Compound & Space group & System & Method & Remark & Electron work function [eV] \\
\hline
VMoS$_{4}$ & - & I-on-S substitution (next to 2 Mo and 1 V) in a sheet, on 1 of 24 sublattice sites & HSE06 & doubtful & 5.68 \\
Pd$_{4}$InSb$_{3}$ & - & (010)-cut slab, approximately 11 Å thick, indexed in the ordered unit cell, with Bi on the outermost Sb sites & PBEsol & - & 4.60 \\
Ti5Co3Al2 & P4/mmm & (101) surface, 11.3 Å film & BEEF-vdW & doubtful & 3.98 \\
Ir & - & (0001)-cut slab, t ≈ 13 Å, outermost Ir atoms replaced with Ru & TASK & - & 4.69 \\
PtRh$_{2}$Fe & I$\bar{4}$m2 & (100) face, 5.7-Å-thick slab & vdW-DF2 & - & 5.34 \\
AlY & Pm$\bar{3}$m & (110) face, 12.6-Å-thick slab & r2SCAN & - & 3.51 \\
Cu3AsTe4 & Pmn21 & (110) surface, 10.9 Å film & r2SCAN & - & 5.27 \\
FeMn$_{3}$ & - & (0001)-cut slab, film thickness ca. 12 Å, {0001} surface in the underlying hexagonal setting, Co substitution at the outermost Fe positions & HISS & - & 4.83 \\